Simulation summary

InGaZnO4 in the amorphous phase, In atom (bonded to 5 O; 2.07 Å from the defect) at an O vacancy (charge +2; the missing O was bonded to 1 In and 2 Ga; nearest metals In at 2.1 Å, Ga at 2.6 Å, Ga at 2.7 Å, Ga at 2.8 Å and Zn at 3.0 Å) / DFT-r2SCAN (remark: not checked against measurements; a learned potential made the glass; includes a lasting rearrangement of the glass; without the cell's charged background, about 0.2 eV higher per unit of positive charge; with the core hole its sign may differ) / initial-state In 1s binding-energy shift (relative to its element's mean in the defect-free film): 0.39 eV / initial-state In 1s binding-energy shift (relative to the same atom without the defect): 0.45 eV